Formula; Symmetry; Case; Method; Remark; Result
Ru2NiAl4; R-3m; -; DFT (PBEsol); -; frequency of the lowest Γ-point optical mode (negative values denote imaginary frequencies) 94.54 cm⁻¹
La2RhIn4Ge2; I4/mmm; -; r2SCAN meta-GGA; -; mean atomic volume 24.4 Å³ per atom
ZnSnS; P2_1/m; -; DFT (PBEsol); -; formation energy per atom -0.17 eV/atom
TiNi2Al5; Cm; -; r2SCAN meta-GGA; -; DOS near E_F (about ±0.2 eV) 0.416 states/eV per atom
SnCd5SeTe5; Pm; -; r2SCAN meta-GGA; -; formation energy per atom -0.43 eV/atom
Sr3CdV4O12; P4/mmm; -; PBE+U; -; mean atomic volume 11.9 Å³ per atom
BeMgO2; I-42d; -; DFT (PBEsol); -; bulk modulus B_0 158 GPa
MnPdPtO6; P-31c; ferromagnetic (0001) sheets with alternating magnetization; r2SCAN+rVV10; -; "lattice parameter a 5.225 Å; lattice constant c 8.414 Å; D_calc 7.554 g/cm³; mean nearest-neighbour distance 1.947 Å"
CaNa2Se2; P-3m1; -; r2SCAN+D3(BJ); doubtful: it includes the strain energy of another functional's geometry; formation energy per atom -1.66 eV/atom
Ti7W5; Cmmm; -; DFT (PBEsol); -; DOS near E_F (about ±0.4 eV) 1.381 states/eV per atom
Ca2LaYIn4Si4; C2/m; -; MACE-MPA-0 (machine-learned potential); -; formation energy per atom -0.32 eV/atom
Zr2PtSi2; Immm; -; DFT (PBEsol); -; θ_D from elastic constants 449.1 K
Sr2HfTiO6; P4/mmm; at 5 GPa; B1WC; -; "optical absorption threshold at 10 per micron 4.548 eV; reflectivity at 589 nm 13.06 %; refractive index at 589 nm 2.131; extinction coefficient at 589 nm 0.000; refractive index at 193 nm 1.966; extinction coefficient at 193 nm 0.588"
AuAg8; I4/mmm; (001) biaxial strain, ε = +0.5%; r2SCAN meta-GGA; -; "DOS near E_F (about ±0.2 eV) 0.260 states/eV per atom; energy difference ΔE with respect to the unstrained lattice 0.142 meV atom⁻¹; mean biaxial stress (tension positive) 0.409 GPa"
Ti3TaAl2N2; P-3m1; -; r2SCAN meta-GGA; -; DOS near E_F (about ±0.4 eV) 0.369 states/eV per atom
MnPt2Al; Cmmm; -; vdW-DF2; not the ground state; "DOS near E_F (about ±0.2 eV) 0.399 states/eV per atom; average band velocity magnitude at E_F 4.773 10⁵ m/s; spin polarization near the Fermi level -16.14 %; maximum local spin moment 3.632 μB"